Relaxed structures from a DFT study of Ni on In's site at the In core of the Lomer edge dislocation in InP (F-43m)

They can include metastable forms and reference structures, such as a clean host or a free molecule. Learned potentials proposed many of the starting structures, and made any amorphous part.

The defect in the dipole's cell (In279NiP280, charge +1, net moment 2 μB), relaxed in r2SCAN:
560
Lattice="20.6708 -20.9767 -2.0937 20.6722 20.9767 2.0832 0 0 16.707" pbc="T T T"
P 11.026 -5.405 -0.182
In 20.707 -18.768 -0.005
P 22.866 -17.267 -0.008
P 18.732 -17.214 -0.005
In 21.259 -12.776 -0.005
In 25.395 -12.805 -0.005
In 17.203 -12.649 -0.003
In 13.133 -12.461 -0.002
P 23.344 -11.265 -0.006
P 27.552 -11.349 -0.006
P 19.277 -11.203 -0.005
P 11.023 -11.11 0.001
P 15.225 -11.1 -0.003
In 9.01 -6.899 -0.023
In 13.04 -6.901 -0.022
In 17.16 -6.827 -0.012
In 21.179 -6.737 -0.009
In 25.344 -6.735 -0.007
In 29.579 -6.652 -0.007
In 33.811 -6.652 -0.007
P 6.98 -5.43 -0.004
P 15.068 -5.43 -0.005
P 19.094 -5.222 -0.01
P 23.217 -5.225 -0.007
P 27.406 -5.178 -0.006
P 35.984 -5.178 -0.008
P 31.695 -5.064 -0.006
In 9.651 -1.234 0.019
In 12.392 -1.23 0.021
In 1.577 -0.771 0.002
In 5.731 -0.848 0.011
In 16.315 -0.847 0.007
In 20.47 -0.771 -0.003
In 24.681 -0.741 -0.005
In 28.966 -0.653 -0.007
In 34.424 -0.653 -0.009
In 38.709 -0.741 -0.009
In 11.024 -4.154 2.026
P 20.232 -20.21 2.085
In 23.125 -15.789 2.082
In 19.002 -15.746 2.084
P 21.111 -14.254 2.082
P 25.285 -14.321 2.08
P 17.116 -14.083 2.086
In 19.284 -9.752 2.081
In 23.356 -9.761 2.082
In 27.545 -9.797 2.082
In 11.023 -9.707 2.087
In 15.2 -9.68 2.073
P 8.95 -8.303 2.071
P 13.098 -8.304 2.071
P 25.445 -8.257 2.081
P 17.257 -8.247 2.077
P 21.303 -8.219 2.08
P 29.62 -8.208 2.081
In 7.061 -4.018 2.092
In 14.986 -4.017 2.089
In 18.897 -3.769 2.087
In 23.012 -3.742 2.085
In 27.26 -3.665 2.083
In 36.13 -3.666 2.081
In 31.695 -3.513 2.082
P 9.083 -2.591 2.087
P 12.963 -2.589 2.088
P 5.258 -2.281 2.093
P 16.789 -2.28 2.089
P 20.878 -2.223 2.085
P 25.043 -2.211 2.083
P 38.346 -2.211 2.08
P 29.363 -2.121 2.082
P 34.026 -2.12 2.081
In 8.519 1.994 2.087
In 13.529 1.994 2.086
In 4.218 2.174 2.088
In 17.829 2.175 2.083
In 22.012 2.209 2.083
In 26.103 2.243 2.083
In 37.288 2.244 2.079
In 29.919 2.752 2.081
In 33.472 2.752 2.081
P 11.024 3.204 2.085
P 6.472 3.596 2.08
P 15.575 3.596 2.079
P 19.852 3.71 2.082
P 23.987 3.762 2.083
P 27.811 4.064 2.082
P 35.58 4.064 2.08
P 31.695 4.466 2.082
In 8.945 8.013 2.088
In 13.102 8.013 2.087
In 17.323 8.171 2.086
In 21.46 8.201 2.084
In 25.515 8.327 2.083
In 29.586 8.515 2.083
P 11.024 9.607 2.087
P 15.166 9.628 2.086
P 19.375 9.711 2.085
P 23.442 9.773 2.083
P 27.493 9.876 2.083
In 25.56 14.15 2.074
In 17.375 14.241 2.084
In 21.54 14.239 2.081
P 19.502 15.752 2.083
P 23.625 15.754 2.079
In 20.703 -18.764 4.174
P 22.861 -17.261 4.173
P 18.728 -17.209 4.175
In 21.258 -12.776 4.17
In 25.397 -12.811 4.17
In 17.199 -12.641 4.17
In 13.134 -12.454 4.173
P 27.553 -11.351 4.17
P 23.346 -11.268 4.169
P 19.278 -11.201 4.17
P 11.023 -11.103 4.177
P 15.222 -11.086 4.165
In 8.96 -6.915 4.173
In 13.087 -6.915 4.172
In 17.188 -6.835 4.172
In 21.201 -6.746 4.172
In 25.356 -6.739 4.171
In 29.583 -6.653 4.17
In 33.807 -6.653 4.169
P 11.023 -5.523 4.152
P 6.937 -5.439 4.175
P 15.109 -5.437 4.173
P 19.125 -5.232 4.173
P 23.235 -5.229 4.172
P 27.414 -5.179 4.17
P 35.975 -5.179 4.169
P 31.695 -5.064 4.17
In 9.654 -1.233 4.183
In 12.391 -1.232 4.183
In 1.568 -0.769 4.179
In 5.723 -0.848 4.182
In 16.323 -0.848 4.178
In 20.479 -0.769 4.174
In 24.686 -0.739 4.172
In 28.969 -0.652 4.171
In 34.422 -0.652 4.169
In 38.703 -0.739 4.168
P 7.939 0.608 4.175
P 14.107 0.608 4.174
P 3.755 0.735 4.178
P 18.291 0.735 4.173
P 22.486 0.766 4.173
P 26.7 0.823 4.172
P 36.69 0.824 4.168
P 30.579 1.371 4.171
P 32.812 1.372 4.17
In 11.024 4.805 4.176
In 6.66 5.095 4.173
In 15.387 5.095 4.171
In 19.594 5.188 4.171
In 23.717 5.23 4.172
In 27.698 5.498 4.171
In 35.693 5.499 4.169
In 31.695 5.818 4.171
P 8.922 6.441 4.174
P 13.125 6.441 4.173
P 17.433 6.655 4.171
P 21.607 6.722 4.171
P 25.603 6.893 4.172
P 29.59 7.127 4.172
P 33.801 7.127 4.171
In 11.024 11.171 4.175
In 15.174 11.179 4.174
In 19.362 11.215 4.172
In 23.435 11.224 4.167
In 27.52 11.298 4.158
P 17.274 12.719 4.172
P 25.462 12.73 4.164
P 13.099 12.769 4.174
P 21.416 12.757 4.168
In 19.706 17.234 4.174
In 23.822 17.208 4.176
P 21.841 18.753 4.173
P 20.232 -20.211 6.261
In 23.123 -15.786 6.262
In 18.998 -15.739 6.262
P 25.284 -14.319 6.262
P 21.11 -14.25 6.262
P 17.112 -14.073 6.263
In 19.294 -9.757 6.261
In 23.363 -9.765 6.259
In 27.548 -9.799 6.258
In 11.023 -9.696 6.262
In 15.213 -9.692 6.261
P 8.929 -8.319 6.263
P 13.117 -8.318 6.262
P 17.269 -8.255 6.262
P 25.45 -8.26 6.259
P 21.313 -8.224 6.26
P 29.622 -8.209 6.258
In 11.023 -4.131 6.262
In 7.057 -4.024 6.265
In 14.989 -4.023 6.262
In 18.902 -3.768 6.261
In 23.017 -3.744 6.26
In 27.263 -3.666 6.259
In 36.127 -3.667 6.257
In 31.695 -3.513 6.258
P 9.069 -2.589 6.262
P 12.977 -2.588 6.263
P 5.254 -2.284 6.266
P 16.792 -2.283 6.262
P 20.883 -2.223 6.261
P 25.047 -2.211 6.26
P 38.343 -2.211 6.256
P 29.365 -2.121 6.259
P 34.025 -2.12 6.257
In 8.51 2.005 6.264
In 13.537 2.005 6.263
In 4.212 2.181 6.266
In 17.835 2.181 6.262
In 22.016 2.213 6.262
In 26.105 2.245 6.261
In 37.286 2.246 6.257
In 29.919 2.753 6.259
In 33.472 2.754 6.259
P 11.024 3.206 6.264
P 6.464 3.605 6.265
P 15.583 3.604 6.263
P 19.857 3.716 6.262
P 23.99 3.767 6.263
P 27.812 4.066 6.26
P 35.579 4.067 6.259
P 31.695 4.467 6.26
In 8.945 8.009 6.263
In 13.103 8.009 6.263
In 17.321 8.165 6.261
In 21.461 8.201 6.259
In 25.52 8.336 6.255
In 29.585 8.522 6.258
P 11.024 9.604 6.263
P 15.165 9.625 6.262
P 19.372 9.708 6.26
P 23.441 9.776 6.256
P 27.497 9.891 6.25
In 25.53 14.141 6.259
In 17.363 14.237 6.262
In 21.517 14.23 6.261
P 19.483 15.747 6.261
P 23.593 15.744 6.261
In 20.706 -18.766 8.35
P 18.731 -17.212 8.349
In 25.395 -12.805 8.348
P 27.553 -11.348 8.348
P 11.023 -11.102 8.348
In 21.201 -6.746 8.349
In 25.356 -6.739 8.348
In 29.583 -6.653 8.347
In 33.807 -6.654 8.346
P 19.125 -5.232 8.348
P 23.235 -5.229 8.348
P 27.414 -5.179 8.347
P 35.975 -5.179 8.346
P 31.695 -5.064 8.346
In 9.653 -1.234 8.342
In 12.39 -1.234 8.343
In 5.723 -0.849 8.35
In 16.323 -0.848 8.346
In 20.478 -0.769 8.349
In 24.686 -0.74 8.348
In 28.968 -0.653 8.348
In 34.422 -0.653 8.346
In 38.703 -0.74 8.345
P 18.291 0.735 8.35
P 22.485 0.765 8.349
P 26.7 0.823 8.349
P 36.69 0.824 8.345
P 30.579 1.37 8.347
P 32.812 1.371 8.346
In 23.72 5.237 8.35
In 27.698 5.502 8.348
In 35.693 5.502 8.346
In 31.695 5.823 8.347
P 25.606 6.904 8.348
P 29.589 7.132 8.347
P 33.801 7.133 8.346
In 19.355 11.211 8.349
In 23.424 11.219 8.348
In 27.505 11.284 8.347
P 25.449 12.721 8.348
P 21.405 12.752 8.349
In 19.701 17.233 8.35
In 23.816 17.208 8.349
P 21.835 18.753 8.349
P 22.866 -17.265 8.351
In 21.257 -12.773 8.351
In 17.198 -12.639 8.354
In 13.134 -12.454 8.351
P 23.344 -11.264 8.35
P 19.276 -11.199 8.354
P 15.221 -11.085 8.358
In 8.959 -6.917 8.353
In 13.086 -6.916 8.352
In 17.188 -6.835 8.351
P 11.022 -5.524 8.371
P 6.937 -5.439 8.354
P 15.108 -5.437 8.352
In 1.568 -0.769 8.354
P 7.939 0.608 8.354
P 14.106 0.607 8.353
P 3.755 0.734 8.354
In 11.024 4.805 8.351
In 6.659 5.096 8.356
In 15.387 5.096 8.355
In 19.595 5.19 8.352
P 8.922 6.441 8.354
P 13.125 6.441 8.353
P 17.434 6.657 8.354
P 21.609 6.726 8.351
In 11.024 11.169 8.351
In 15.17 11.177 8.35
P 17.268 12.717 8.35
P 13.097 12.768 8.351
P 20.24 -20.215 10.44
In 23.125 -15.785 10.437
In 19.002 -15.745 10.437
P 21.11 -14.252 10.438
P 25.283 -14.315 10.437
P 17.116 -14.082 10.438
In 19.283 -9.751 10.443
In 23.355 -9.759 10.439
In 27.545 -9.796 10.437
In 11.023 -9.708 10.438
P 25.444 -8.256 10.438
P 17.256 -8.246 10.446
P 21.302 -8.218 10.442
P 29.62 -8.207 10.436
In 7.06 -4.019 10.438
In 14.985 -4.018 10.436
In 18.896 -3.769 10.435
In 23.012 -3.743 10.436
In 27.26 -3.666 10.435
In 36.13 -3.666 10.434
In 31.695 -3.513 10.435
P 9.083 -2.591 10.437
P 12.961 -2.591 10.439
P 5.258 -2.281 10.439
P 16.788 -2.28 10.434
P 20.877 -2.224 10.437
P 25.043 -2.212 10.437
P 38.346 -2.212 10.433
P 29.363 -2.121 10.436
P 34.026 -2.121 10.434
In 8.519 1.994 10.442
In 13.527 1.993 10.441
In 4.218 2.175 10.444
In 17.829 2.175 10.439
In 22.012 2.21 10.438
In 26.103 2.244 10.437
In 37.288 2.245 10.433
In 29.919 2.752 10.434
In 33.472 2.753 10.434
P 11.024 3.204 10.443
P 6.472 3.597 10.448
P 15.574 3.596 10.447
P 19.851 3.711 10.441
P 23.987 3.764 10.437
P 27.811 4.064 10.435
P 35.58 4.065 10.433
P 31.695 4.466 10.433
In 8.945 8.013 10.44
In 13.102 8.013 10.439
In 17.323 8.172 10.439
In 21.461 8.203 10.44
In 25.52 8.337 10.44
In 29.585 8.523 10.436
P 11.024 9.607 10.441
P 15.165 9.628 10.44
P 19.374 9.712 10.441
P 23.442 9.777 10.44
P 27.497 9.892 10.444
In 25.53 14.141 10.437
In 17.362 14.237 10.439
In 21.517 14.23 10.438
P 19.483 15.747 10.438
P 23.593 15.744 10.437
In 15.199 -9.679 10.451
P 8.949 -8.305 10.454
P 13.097 -8.304 10.453
In 11.022 -4.156 10.496
In 20.707 -18.765 12.526
P 22.865 -17.262 12.525
P 18.731 -17.213 12.526
In 21.259 -12.775 12.526
In 25.395 -12.804 12.525
In 17.203 -12.649 12.526
In 13.132 -12.461 12.527
P 23.344 -11.264 12.526
P 27.552 -11.348 12.525
P 19.277 -11.203 12.527
P 11.023 -11.11 12.525
P 15.225 -11.1 12.526
In 9.008 -6.902 12.547
In 13.037 -6.901 12.547
In 17.158 -6.826 12.536
In 21.178 -6.737 12.53
In 25.344 -6.735 12.527
In 29.579 -6.651 12.525
In 33.811 -6.652 12.524
P 6.979 -5.431 12.533
P 15.065 -5.43 12.531
P 19.092 -5.221 12.532
P 23.216 -5.225 12.528
P 27.406 -5.178 12.525
P 35.983 -5.178 12.523
P 31.695 -5.064 12.523
In 9.65 -1.236 12.507
In 12.39 -1.235 12.508
In 1.577 -0.771 12.53
In 5.731 -0.848 12.521
In 16.314 -0.848 12.517
In 20.469 -0.771 12.525
In 24.68 -0.741 12.525
In 28.966 -0.653 12.524
In 34.424 -0.653 12.523
In 38.709 -0.741 12.522
P 7.942 0.598 12.547
P 14.103 0.597 12.547
P 3.763 0.729 12.537
P 18.283 0.729 12.532
P 22.478 0.762 12.528
P 26.696 0.82 12.526
P 36.694 0.821 12.522
P 30.578 1.369 12.523
P 32.812 1.37 12.522
In 11.023 4.811 12.526
In 6.659 5.105 12.528
In 15.388 5.105 12.527
In 19.594 5.191 12.527
In 23.717 5.231 12.525
In 27.698 5.498 12.523
In 35.693 5.499 12.522
In 31.695 5.819 12.522
P 8.922 6.446 12.529
P 13.125 6.445 12.528
P 17.435 6.661 12.528
P 21.608 6.724 12.527
P 25.603 6.894 12.524
P 29.59 7.128 12.521
P 33.8 7.128 12.52
In 11.024 11.172 12.529
In 15.173 11.18 12.529
In 19.362 11.217 12.529
In 23.434 11.225 12.53
In 27.518 11.297 12.536
P 17.274 12.72 12.529
P 25.461 12.73 12.533
P 13.098 12.77 12.529
P 21.416 12.758 12.531
In 19.706 17.234 12.525
In 23.821 17.207 12.523
P 21.841 18.753 12.525
P 11.022 -5.406 12.705
P 20.239 -20.216 14.612
In 23.125 -15.786 14.614
In 19.002 -15.745 14.614
P 21.11 -14.253 14.614
P 25.282 -14.316 14.613
P 17.116 -14.083 14.615
In 19.287 -9.756 14.615
In 23.356 -9.76 14.614
In 27.545 -9.796 14.613
In 11.024 -9.715 14.617
In 15.209 -9.7 14.615
P 8.936 -8.33 14.617
P 13.11 -8.33 14.615
P 17.257 -8.255 14.615
P 25.444 -8.257 14.613
P 21.302 -8.22 14.614
P 29.62 -8.207 14.613
Ni 11.021 -4.281 14.615
In 7.281 -4.04 14.618
In 14.762 -4.04 14.617
In 18.78 -3.761 14.615
In 22.964 -3.739 14.614
In 27.243 -3.665 14.613
In 36.147 -3.665 14.611
In 31.695 -3.515 14.612
P 9.492 -2.754 14.617
P 12.55 -2.756 14.62
P 5.443 -2.305 14.62
P 16.6 -2.305 14.616
P 20.795 -2.236 14.614
P 25.011 -2.217 14.613
P 38.378 -2.217 14.61
P 29.354 -2.124 14.612
P 34.035 -2.124 14.611
In 8.515 2.019 14.618
In 13.532 2.02 14.617
In 4.218 2.182 14.619
In 17.829 2.182 14.615
In 22.011 2.211 14.614
In 26.103 2.245 14.613
In 37.288 2.245 14.609
In 29.919 2.752 14.611
In 33.472 2.752 14.611
P 11.024 3.213 14.617
P 6.466 3.61 14.618
P 15.58 3.61 14.616
P 19.853 3.714 14.615
P 23.987 3.763 14.614
P 27.811 4.064 14.612
P 35.58 4.065 14.61
P 31.695 4.466 14.61
In 8.945 8.014 14.618
In 13.102 8.014 14.617
In 17.323 8.172 14.616
In 21.46 8.201 14.615
In 25.515 8.327 14.612
In 29.586 8.516 14.611
P 11.024 9.608 14.618
P 15.166 9.629 14.617
P 19.375 9.711 14.616
P 23.441 9.773 14.615
P 27.493 9.876 14.612
In 25.559 14.15 14.622
In 17.374 14.241 14.618
In 21.539 14.239 14.619
P 19.501 15.751 14.617
P 23.625 15.754 14.62
P 7.941 0.598 16.689
P 14.105 0.599 16.687
P 3.762 0.728 16.702
P 18.284 0.729 16.697
P 22.478 0.761 16.7
P 26.696 0.82 16.701
P 36.694 0.821 16.697
P 30.579 1.369 16.7
P 32.812 1.37 16.699
In 11.024 4.811 16.709
In 6.659 5.105 16.708
In 15.389 5.105 16.706
In 19.594 5.19 16.703
In 23.717 5.231 16.702
In 27.698 5.498 16.7
In 35.693 5.498 16.699
In 31.695 5.817 16.7
P 8.922 6.445 16.706
P 13.125 6.445 16.706
P 17.436 6.661 16.704
P 21.608 6.723 16.703
P 25.603 6.893 16.701
P 29.59 7.126 16.7
P 33.8 7.127 16.699
In 11.024 11.172 16.706
In 15.174 11.18 16.705
In 19.362 11.215 16.704
In 23.432 11.22 16.702
In 27.51 11.277 16.701
P 17.275 12.72 16.704
P 25.461 12.722 16.702
P 13.099 12.77 16.705
P 21.416 12.756 16.703
In 19.754 17.238 16.703
In 23.936 17.214 16.703
P 21.922 18.74 16.703
